Calculated properties

When the GaAs0.1875P0.8125/AlAs0.6875P0.3125 heterojunction, coherently strained to (110)-oriented GaAs is calculated with HSE06 + spin-orbit coupling, the conduction band lineup (second layer measured from the first layer) is -0.147 eV, the valence band lineup (first layer measured from the second layer) is 0.410 eV, the calculated Eg(first layer) is 1.72 eV and the calculated Eg(second layer) is 1.98 eV.